Simulation summary

crystal	symmetry	case	functional	remark	E_surf [J m⁻²]
SrPt2	Fd-3m	(111) surface	r2SCAN	-	1.16
Ca23CuHf4O32	Cm	(001) surface	r2SCAN	may be polar	0.83
Sc2Zn16Ge	R3m	(02-21) surface	r2SCAN	-	1.10
(150) RbTb2Ag3Te5 surface	Cmcm	-	r2SCAN+rVV10	-	0.45
YRh2Sn	I4/mmm	(112) surface	r2SCAN	-	1.10
(001) Cu2BeGeS4 surface	I-42m	-	r2SCAN	-	0.64
(20-1) FeCo4Ga surface	C2/m	-	r2SCAN	-	2.20
(230) wurtzite-derived Zn3WN4 surface	-	-	r2SCAN	-	1.07